Computed values

We ran a mean-field microkinetic model on rev-vdW-DF2 (worse than guessing on published processes) on thermal ALD of Ni2Al3 on Al-terminated Ni2Al3(10-11) from Ni(EtCp)2, then AlH3(N(CH3)3) (doses: 10 Pa for 2 s then 100 Pa for 10 s, with 5 s purges) (remark: this model missed its lab check; the model has no sink for the precursor's carbon, so any that stays limits growth; the cycles deposit an excess of the co-reactant's metal, off the film's composition; the co-reactant alone keeps depositing its own metal) and found that its net Al growth per cycle (200 °C) is 1.7e+06 atoms/nm² and its net Ni growth per cycle (200 °C) is 0.77 atoms/nm². When a Zn–Mg defect pair (Zn$_{Al}$–Mg$_{Al}$) in α-aluminum(III) oxide (charge 0, spin 1, about C1 symmetry, nucleus: Zn with 6 O at 1.92 to 2.24 Å, part of the defect, 2.24 Å from the atom with the most spin) is calculated with r²SCAN on HSE06 geometries, the net spin on the atom (in its Voronoi cell) is 0.170 electrons. When a Ti–Si defect pair (Ti$_{Zr}$–Si$_{Zr}$) in m-zirconium(IV) oxide (in its lowest form at each charge) is calculated with DD-r²SCAN (remark: not checked against measurements), the transition level above valence band (0/-1) is 3.96 eV, the pressure coefficient of the transition level's height above the valence band (0/-1) is 24 meV/GPa and the pressure coefficient of the transition level's depth below the conduction band (0/-1) is -22 meV/GPa. When Ag on Ti's site in cubic SrTiO3 (space group Pm-3m) is calculated with G0W0@r²SCAN + r²SCAN relaxation energies (remark: less sure for a partly filled d or f shell; the host's gap is unsure; not converged with the cell's size; not checked against measurements), the transition level above valence band (-2/-3) is 2.27 eV. When near-interface C adatom dangling bond over second-layer C, 3 × Si back bonds, nitrided SiO$_2$ on polar 4H-SiC (0.5 Å into the amorphous SiO2 from interface 1, the Si face, (0001), of 4H-SiC against nitrided SiO2, total charge +1, reaction: C-H → bare C + H in a nearby bond) is calculated with HSE06 hybrid DFT (remark: one path at one site in one model; a route with other bond changes is lower; the bonds that change differ from those named; an end point may not be fully relaxed; more than one step, with one saddle converged; this method missed its lab check), the forward barrier is 2.56 eV. When the reaction Si-C + HCl → Si-Cl + H-C of one molecule with one Si-C bond in amorphous SiC:H with a hydrogen content of 42 at.% (simulation cell Si$_{40}$C$_{44}$H$_{60}$) (at one 1.9 Å bond picked for a low transition state, with the attacked Si bonded to 4 C, and the leaving C to 4 Si at angles of 84°, 104° and 136° to the bond) is calculated with transition-state theory on r²SCAN+rVV10 (remark: not checked against measurements; the glass is a bond-switching model; the highest of 2 saddles; rough, as the saddle's unstable mode wasn't resolved; no tunnelling or back reaction), the log10 of the prefactor in s⁻¹ (including the zero-point term, 25 °C) is 11.5, the log10 of the rate constant in s⁻¹ (once the molecule is beside the bond, 400 °C) is 7.1, the log10 of the rate per bond in s⁻¹ (in equilibrium with the gas at 1 bar, 400 °C) is 0.9, the log10 of the prefactor in s⁻¹ (including the zero-point term, 400 °C) is 12.0, the log10 of the rate constant in s⁻¹ (once the molecule is beside the bond, 900 °C) is 9.4 and the log10 of the rate per bond in s⁻¹ (in equilibrium with the gas at 1 bar, 900 °C) is 2.7. When Cu(hfac)(cod) adsorbed on Al-terminated θ-CuAl2(001) precovered with 1.6 hfac per nm² (1.83 nm² cell, cod: 1,5-cyclooctadiene, hfac: hexafluoroacetylacetonate) is calculated with rev-vdW-DF2 (remark: this method missed its lab check on clean surfaces; the surface itself rearranges; the layer rearranges into a higher form than its reference, and a lower one may exist; an adsorbed state may be short-lived; it may split as it lands; a bond is so stretched that an adsorbate may be little more than its pieces; the clean surface was searched harder than the layer; it binds differently on the clean surface), the change in adsorption energy from the clean surface (positive if weaker) is 0.59 eV. When an In atom (bonded to 5 O at 2.05 to 2.20 Å) in In-Ga-Zn oxide (amorphous, 2:1:1 metal atomic ratio) (defect-free, quenched sample 8) is calculated with LAK on r²SCAN geometries (remark: such values missed their lab check, which had only other elements; a learned potential made the glass; the sign means little, as η is near 1), the quadrupole coupling C_Q of ¹¹⁵In is -281 MHz. We ran harmonic transition-state theory on rev-vdW-DF2 on RuF5* → RuF4* + F* on Al-terminated RuAl(100) with 11.2 F nm⁻² preadsorbed (lateral cell area: 1.07 nm²) (remark: this method missed its lab check on clean surfaces' barriers; the surface itself rearranges; the layer rearranges into a higher form than its reference, and a lower one may exist) and found that its log10 of the forward rate constant in s⁻¹ (200 °C) is 5.7, its log10 of the forward rate constant in s⁻¹ (300 °C) is 7.0, its log10 of the forward rate constant in s⁻¹ (400 °C) is 7.9 and its log10 of the backward rate constant in s⁻¹ (300 °C, per site at unit coverages) is -4.1. When a primary knock-on oxygen atom in hafnium(IV) oxide (monoclinic baddeleyite structure, axes a < b < c, β = 99°, bonded to 3 Hf, 192-atom cell at 0 K, kicked about 3° off [-100], 59° from pointing at a bonded neighbour, on a line that passes 1.0 Å from the Hf atom 3.4 Å ahead, one trajectory after a recoil of 42.8 eV) is calculated with RPBE on r²SCAN geometries (remark: not checked against measurements), the energy stored in the relaxed damage is 4.78 eV. When the saddle point for breaking the Si-N bond of the Si(CH$_3$)$_3$-NHSiH$_3$ cluster (SiCN model) by the H$_2$F$_3$⁻ anion in water (3 further explicit waters, etchant at 1 mol/L, direct path with no adduct; at this point: Si-F forms, Si-N breaks and H transfer) is calculated with ωB97M-V/SMD//B3LYP-D4, the Si-N Wiberg bond order (bond to the leaving group) is 0.54, the intrinsic atomic orbital charge on the central Si is 1.48 e, the intrinsic atomic orbital charge on the leaving N is -0.94 e and the Si-F Wiberg bond order (forming bond) is 0.09. When an O vacancy near the interface of SiO$_2$ on Si$_{0.5}$Ge$_{0.5}$(001) strained to Si (0.1 Å into the amorphous SiO2 from interface 1, total charge +1, reaction: among the atoms of Si-H-Si, a step that breaks Si-H and forms Si-Si and O-H) is calculated with HISS (remark: one path at one site in one model; not checked against measurements), the reaction energy (final less initial state) is 0.85 eV. We ran PBE0-D3(BJ)//ωB97X-D3(BJ) on the homogeneous gas-phase protolytic reaction between HfF$_4$ and PH$_3$ producing Hf(PH$_2$)F$_3$ and HF (remark: the same calculation in ωB97M-V missed its lab check on activation energies; the saddle lies below the separated products) and found that its activation enthalpy at 298 K (from separated reactants, singlet path) is 124.4 kJ/mol. We ran HSE06 hybrid DFT on a N–Ga defect pair (N$_{O}$–Ga$_{In}$) in bixbyite diindium trioxide (space group Ia-3) (charge +3, spin 1, on the In site with 6 O at a mean 2.19 Å, about C1 symmetry, nucleus: Ga with 4 O at 1.89 to 1.97 Å and 1 N at 2.06 Å, part of the defect, 2.06 Å from the atom with the most spin) (remark: the ground state is unsure; the isotropic part lacks core polarization) and found that its principal ⁶⁹Ga hyperfine value (smallest in size) is 47.5 MHz, its principal ⁶⁹Ga hyperfine value (middle in size) is 47.6 MHz and its principal ⁶⁹Ga hyperfine value (largest in size) is 86.4 MHz. We ran PW6B95-D3(BJ)//ωB97X-D3(BJ) on the homogeneous gas-phase protolytic reaction between Ta(OH)Cl$_4$ and H$_2$O producing Ta(OH)$_2$Cl$_3$ and HCl (remark: the same calculation in ωB97M-V missed its lab check on activation energies) and found that its activation enthalpy at 298 K (from separated reactants, singlet path) is 3.8 kJ/mol. When the formation of Co(C$_2$H$_5$)Cl$_2$I from CoCl$_2$ and CH$_3$CH$_2$I by gas-phase oxidative addition is calculated with ωB97M-V//ωB97X-D3(BJ), the Eckart tunneling factor at the highest transition state (100 °C, quartet path) is 1, the Eckart tunneling factor at the highest transition state (200 °C, quartet path) is 1, the Eckart tunneling factor at the highest transition state (300 °C, quartet path) is 1 and the Eckart tunneling factor at the highest transition state (400 °C, quartet path) is 1. We ran r²SCAN+rVV10 on AlN(0001), with OH on three in four of the top Al atoms and H2O on the rest, after adsorbing 1.0 HF per nm² (1.00 nm² cell) (remark: a rebuilt layer, which a real surface needn't reach; the polar slab has an unscreened field; the starting surface has a lower form) and found that its number of broken back bonds in the cell is 3. When the reaction W-O + H2S → W-SH + H-O of one molecule with one W-O bond in amorphous WO3 (at one 1.93 Å bond picked as typical, with the attacked W bonded to 6 O, and the leaving O to 2 W at an angle of 109° to the bond) is calculated with transition-state theory on r²SCAN+rVV10 (remark: not checked against measurements; a learned potential made the glass; its cells are open ones, with large voids; may be several orders of magnitude too high; the search is unsure in glasses with a metal; the attacked bond doesn't fully break; a higher saddle may lie on the way; no tunnelling or back reaction), the log10 of the rate constant in s⁻¹ (once the molecule is beside the bond, 25 °C) is -7.6 and the log10 of the rate per bond in s⁻¹ (in equilibrium with the gas at 1 bar, 25 °C) is -7.6. We ran DFT (PBEsol) on a single Bi atom adsorbed on Pt(100) (remark: the same calculation in r2SCAN+rVV10 missed its lab check on barriers) and found that its hopping diffusion barrier in the easiest direction is 1.070 eV. When an O atom (bonded to 1 In, 1 Ga and 2 Zn; 3.24 Å from the defect) at interstitial H (charge -1; as H on metal; nearest metals In at 1.8 Å, In at 1.9 Å, Zn at 3.0 Å, In at 3.2 Å and Ga at 3.2 Å) in In-Ga-Zn oxide (amorphous, 3:2:1 metal atomic ratio) is calculated with r2SCAN meta-GGA (remark: not checked against measurements; a learned potential made the glass; usually not the lowest form at this charge; includes a lasting rearrangement of the glass; without the cell's charged background, about 0.2 eV higher per unit of positive charge; with the core hole its sign may differ), the initial-state O 1s binding-energy shift (relative to its element's mean in the defect-free film) is 0.67 eV and the initial-state O 1s binding-energy shift (relative to the same atom without the defect) is 0.16 eV. We ran harmonic transition-state theory on rev-vdW-DF2 on the dissociation of adsorbed SiCl$_2$N(CH$_3$)$_2$ to adsorbed N(CH$_3$)$_2$ and SiCl$_2$ on Si-terminated HfSi(210) (lattice constants b < c < a) (remark: this method missed its lab check on barriers) and found that its log10 of the forward rate constant in s⁻¹ (200 °C) is 6.3, its log10 of the forward rate constant in s⁻¹ (300 °C) is 7.6, its log10 of the forward rate constant in s⁻¹ (400 °C) is 8.5 and its log10 of the backward rate constant in s⁻¹ (300 °C, per site at unit coverages) is 8.9. When Sr substituting for B in zinc blende boron monophosphide is calculated with G0W0@r²SCAN + r²SCAN relaxation energies (remark: not converged with the cell's size; not checked against measurements), the transition level above valence band (+1/0) is 0.60 eV and the transition level above valence band (0/-1) is 1.25 eV. When an N atom (in C6H19AlN3; bonded to 2 C and Al) of reacted Al(NMe2)3 (turned into C6H19AlN3 (with H from the slab, on O)) on Si(100)-(2×1), with one OH and one H on each dimer, and every OH on the same side of the row (coverage 0.85 per nm²) is calculated with r²SCAN on r²SCAN+rVV10 geometries (remark: the surface is metastable, as it has a lower form; other products may be lower), the Bader charge of N (ground state) is -1.50 e, the Bader charge of N (with the core hole, counting its charge) is -1.28 e and the adsorbate's gain of Bader electrons with the core hole (which overstates the charge transfer) is 0.09. We ran HSE06 on r²SCAN geometries on gallium antisite on the arsenic sublattice at the Ga-core Lomer dislocation in cubic gallium monoarsenide (space group F-43m) (Burgers vector 1/2⟨110⟩, line along ⟨110⟩, glide plane (001), core structure: 5/7 ring, one defect per 16.0 Å of line) (remark: not checked against measurements; the crystal between the cell's cores is strongly sheared) and found that its transition level above the bulk valence band (-1/-2, in the bulk) is 0.73 eV.